crystal	symmetry	case	theory	remark	formation energy [eV]
GeO2	I4_1/amd, no. 141	neutral V_O center, 30-atom cell, Ge-rich	PBE	-	1.73
MgSiO3	C2/m, no. 12	neutral V_Mg center, 30-atom cell, from the pure elements	PBE+D3(BJ)	doubtful: it includes the strain energy of another functional's geometry	7.75
Al4Se3S	P3m1	neutral Se interstitial, 32-atom cell, from the pure elements	PBE+D3	doubtful: it includes the strain energy of another functional's geometry	-0.22
WMoSeTe3	P3m1	neutral W vacancy, 24-atom cell, from the pure elements	PBE	doubtful: it includes the strain energy of another functional's geometry	2.32
Al2O3	R3m	neutral O vacancy (site 1 of 3), 35-atom cell, Al-rich	RPBE	doubtful: it includes the strain energy of another functional's geometry	0.41
TaCoSb	F-43m	neutral Ta vacancy, 24-atom cell, from the pure elements	PBEsol	doubtful: it includes the strain energy of another functional's geometry	-2.45
ordered Sn0.5Ge0.5Si2N4	Pm, no. 6	neutral Sn_Si center (site 3 of 4), 28-atom cell, from the pure elements	PBE+D3	doubtful: it includes the strain energy of another functional's geometry	3.78
InGaAlAs3	Imm2	neutral Al vacancy, 30-atom cell, from the pure elements	vdW-DF-cx	doubtful: it includes the strain energy of another functional's geometry	3.60
tungsten nitride (WN)	P3m1, no. 156	neutral V_N center, under +1% of biaxial strain in the (0001) plane, 36-atom cell, W-rich	PBE	doubtful: it includes the strain energy of another functional's geometry	-0.72
C15b Laves phase SnCu4Mg	-	neutral Mg_Sn center, 24-atom cell, from the pure elements	PET-MAD-S 1.6 (machine-learned potential)	-	-0.17
ordered Hf1.5Ti0.5CN	R3m, no. 160	neutral N_C center (next to 3 Hf and 3 Ti), 32-atom cell, from the pure elements	PBEsol	-	-1.86
ordered CdS0.125Se0.125Te0.75	Pmm2, no. 25	neutral V_Te center (site 3 of 3), 32-atom cell, from the pure elements	PBE+D4	doubtful: it includes the strain energy of another functional's geometry	2.53
ordered Ga0.8Al0.2P0.2Sb0.8	Cm, no. 8	neutral F_i center, 30-atom cell, from the pure elements	r2SCAN+D4	doubtful: it includes the strain energy of another functional's geometry	-3.16
ordered Si0.5Ge0.5	Cmc2_1, no. 36	neutral Li_i center, under +2.4% of biaxial strain in the (10-10) plane, 32-atom cell, Ge-rich	PW91	doubtful: it includes the strain energy of another functional's geometry	0.16
hafnium tungsten nitride (HfWN2)	P-6m2, no. 187	neutral V_W center, 36-atom cell, from the pure elements	MACE-MPA-0 (machine-learned potential)	-	-0.27
yttrium scandium nitride (YSc2N3)	P4/mmm, no. 123	neutral V_Y center, 48-atom cell, from the pure elements	LDA	-	9.43
ordered Sc0.6In0.4N	R-3m, no. 166	neutral V_N center (next to 6 Sc), 30-atom cell, from the pure elements	PBEsol	-	3.77
ZrTi2N3	P-3m1	neutral N vacancy (next to 6 Ti), 24-atom cell, from the pure elements	PET-OMat-S (machine-learned potential)	-	2.72
silver tantalum oxide (AgTaO3)	R-3c, no. 167	neutral Ag_Ta center, 40-atom cell, from the pure elements	PBEsol	-	11.91
Al2Ga4N5P	P3m1, no. 156	neutral V_Ga center (site 3 of 4), 36-atom cell, from the pure elements	PBE	-	-0.69
jacutingaite (HgPt2Se3)	-	neutral V_Pt center (6-fold site), 36-atom cell, from the pure elements	MACE-MPA-0 (machine-learned potential)	-	1.12
Ge6S3Se2Te	P3m1	neutral Te-on-Se antisite (site 1 of 2), 36-atom cell, from the pure elements	PBEsol	-	0.48
Cd6Se5Te	P3m1, no. 156	neutral V_Se center (site 2 of 5), 36-atom cell, from the pure elements	PET-OMat-S (machine-learned potential)	-	2.72
ScAlN2	P3m1	neutral N vacancy (next to 3 Al and 1 Sc), 36-atom cell, from the pure elements	PBEsol	-	4.73
CsAs4F13	I-4	neutral F vacancy (site 2 of 4), 36-atom cell, from the pure elements	r2SCAN+D3(BJ)	doubtful: it includes the strain energy of another functional's geometry	4.44
ordered In0.5Al0.5N	R-3m, no. 166	neutral Li_i center, under -0.5% of biaxial strain in the (0001) plane (on the ordered crystal's own axes), 28-atom cell, from the pure elements	PBE	doubtful: it includes the strain energy of another functional's geometry	3.51
Al2SiO5	Pnnm, no. 58	neutral V_O center (site 1 of 4), 32-atom cell, from the pure elements	MACE-MPA-0 (machine-learned potential)	-	6.38
ordered Ge0.25Si0.75O2	Cmmm, no. 65	neutral V_Si center (site 2 of 2), 24-atom cell, from the pure elements	MACE-MPA-0+D3(BJ) (machine-learned potential)	-	13.89
SnGe2Sb2Te6	Cm, no. 8	neutral V_Te center (site 6 of 6), 33-atom cell, from the pure elements	rVV10	-	1.95
Ca2NI	R-3m, no. 166	neutral V_N center, 28-atom cell, from the pure elements	PBE	doubtful: it includes the strain energy of another functional's geometry	3.43
ordered Ge2.5Si0.5C	P3m1, no. 156	neutral V_Ge center (next to 3 Ge and 1 Si), 32-atom cell, from the pure elements	r2SCAN	doubtful: it includes the strain energy of another functional's geometry	0.20
GeBi3SbTe7	P3m1, no. 156	neutral O_i center, 36-atom cell, from the pure elements	rVV10	-	-0.62